DFT results

r2SCAN on HSE06 geometries predicts that a lithium–iron defect pair (Li_Ga–Fe_Ga) in hexagonal gallium nitride (charge state -1, S = 3, approximately Cs symmetry) (remark: a state with opposed spins is lower; not HSE06's ground state) has a total spin population on the Fe atoms of 3.97 electrons, a total spin population on the Ga atoms of 0.11 electrons, a total spin population on the Li atoms of 0.03 electrons and a total spin population on the N atoms of 1.89 electrons.